Simulation summary

When the reaction Ru(dmbd)(CO)3 → C9H9O3Ru* + H* (by C-H scission, on the surface's metal atoms; Ru(dmbd)(CO)3 = tricarbonyl(2,3-dimethylbutadiene)ruthenium) on Ru(0001) with O adatoms occupying 25% of the hcp hollow sites in a (2×2) array (1.01 nm² cell, gas at 10 Pa) is calculated with transition-state theory on optB88-vdW//r2SCAN+rVV10 (remark: r2SCAN+rVV10 missed its lab check on sticking probabilities; assumes that the H is carried off; with estimated vibrations), the log10 of the net rate per site in s⁻¹, ignoring competing reactions (150 °C) is -6.1, the log10 of the net rate per site in s⁻¹, ignoring competing reactions (250 °C) is -2.5, the log10 of the net rate per site in s⁻¹, ignoring competing reactions (350 °C) is 0.0 and the log10 of the net rate per site in s⁻¹, ignoring competing reactions (450 °C) is 1.8.

We ran transition-state theory on HSE06-D3(BJ)//r2SCAN+rVV10 on the reaction N-H* + SiHCl3 → N-SiHCl2* + HCl on a-Si3N4 with an areal density of 4.3 per nm² for NH2 and 4.3 per nm² for NH (1.16 nm² cell, gas at 10 Pa) (remark: r2SCAN+rVV10 missed its lab check on sticking probabilities; includes a surface proton's move; its edge-sharing tetrahedra may be unusually reactive; one patch of a glass that a learned potential made; the adsorbed by-product has given its proton to another atom; the slab has a lower form) and found that its log10 of the net rate per site in s⁻¹, ignoring competing reactions (150 °C) is 4.3, its log10 of the net rate per site in s⁻¹, ignoring competing reactions (250 °C) is 4.0, its log10 of the net rate per site in s⁻¹, ignoring competing reactions (350 °C) is 3.4 and its log10 of the net rate per site in s⁻¹, ignoring competing reactions (450 °C) is 2.9.